DFT results

Compound; System; Method; Remark; Common logarithm of the net per-site reaction rate in s⁻¹ at 150 °C, competition from other reactions ignored; Common logarithm of the net per-site reaction rate in s⁻¹ at 250 °C, competition from other reactions ignored; Common logarithm of the net per-site reaction rate in s⁻¹ at 350 °C, competition from other reactions ignored; Common logarithm of the net per-site reaction rate in s⁻¹ at 450 °C, competition from other reactions ignored
amorphous SiO2 with 4.1 OH per nm²; "reaction C5H15N2Si* + H* → CH4 + C4H12N2Si* at a full inhibitor layer of tris(dimethylamino)(methyl)silane (bound by SiMe(NMe2)3 + H* → SiC5H15N2* + C2H7N; 1.4 per nm²), 1.45 nm² cell"; transition-state theory on rev-vdW-DF2//r2SCAN+rVV10; "r2SCAN+rVV10 missed its lab check on layers' densities and losses; one patch of a glass that a learned potential made; the saddle may be that of another motion; the slab has a lower form"; -17.0; -11.1; -7.1; -4.1